DFT results

Q: What does DFT-PBEsol give for tetragonal Ag1 Cu1 Sc4 [P4/mmm]?
A: The density of states within about 0.2 eV of the Fermi energy is 1.387 states/eV per atom, the near-EF spin polarization is 22.57 %, the G_Hill is 32.24 GPa, the isotropic Young's modulus in the Voigt–Reuss–Hill (VRH) scheme is 84.40 GPa, the elastic stiffness c11 is 111.3 GPa and the elastic stiffness c12 is 47.00 GPa.